r²SCAN, for the best-conducting or the mean polarisation run on NiAlSi [Ima2, orthorhombic] finished: energy of the lowest-lying plasmon mode for the most conducting or the mean polarization = 19.55 eV
r²SCAN, for the best-conducting or the mean polarisation run on HfTa₆O₁₂ [Imm2, orthorhombic], wavelength: 555, thickness: 200 (remark: above a zero of ε1 at 0.82 eV that is too damped to count) finished: energy of the lowest-lying plasmon mode for the most conducting or the mean polarization = 14.72 eV